bixbyite In2O3 [Ia-3], Mg on In's site next to a vacancy of In, charge 0, spin 1, on the In site with 6 O at a mean 2.18 Å and the In site with 6 O at a mean 2.19 Å, about C1 symmetry, nucleus: In with 5 O at 2.09 to 2.16 Å, 2.97 Å from the atom with the most spin by PBEsol on HSE06 geometries -> NQCC of ¹¹⁵In 310 MHz, ∫(ρ↑ − ρ↓) dV over the atom's Voronoi cell 0.003 electrons
monoclinic InGaZnO<sub>4</sub> [P2/m, #10], Al–vacancy defect pair (Al<sub>Ga</sub>–V<sub>Ga</sub>), Ga and Zn ordered in rows, charge -2, spin 1/2, about Cs symmetry, nucleus: In with 6 O at 2.15 to 2.23 Å, 4.4 Å from the atom with the most spin, mean of 2 alike by hybrid DFT (HSE06) -> NQCC of ¹¹⁵In 159 MHz, quadrupolar asymmetry parameter η<sub>Q</sub> 0.73, ∫(ρ↑ − ρ↓) dV over the atom's Voronoi cell 0.000 electrons